Calculated properties

## chlorine-terminated Si(111) surface, reaction GeH4(g) + Cl* → GeH3* + HCl(g) (exchange with a surface group; the two bonds swap partners) at a surface Si atom, calculated in a cell of 1.15 square nanometers
HSE06-D3(BJ)//r2SCAN+rVV10 with a ωB97M-V cluster correction results
remark: not checked against measurements
adsorption energy before reaction (negative if bound): -0.17 eV
reaction energy (from the separated reactants to the separated products): 0.50 eV
reaction energy (from the separated reactants to the adsorbed products, before desorption): 0.32 eV
desorption energy of the gaseous product: 0.17 eV

## α-cristobalite SiO2(101) with 4.9 single silanols per nm², reaction O-H* + Sn(NMe2)4 → O-Sn(NMe2)3* + HNMe2 (first ligand exchange), 1.63 nm² cell
rev-vdW-DF2//r2SCAN+rVV10 results
remark: not checked against measurements
adsorption energy before reaction (negative if bound): -1.33 eV
reaction energy (from the separated reactants to the separated products): -1.38 eV
reaction energy (from the separated reactants to the adsorbed products, before desorption): -1.90 eV
desorption energy of the gaseous product: 0.52 eV